First-principles data

[DFT-PBEsol] lithium tungsten oxide Li6WO6 in R-3, #148, (21-34) surface: surface energy per unit area = 0.67 J m-2
[DFT-r2SCAN] RhPd3In3Ga in P4/nmm, (114) surface: surface energy per unit area = 0.88 J m-2
[DFT-PBEsol] Ta6CN2 in P-31m, #162, (11-21) surface: surface energy per unit area = 2.88 J m-2
[DFT-r2SCAN] yttrium zirconium nitride Y17Zr20N40 in R3m, #160, (0001) surface: surface energy per unit area = 0.91 J m-2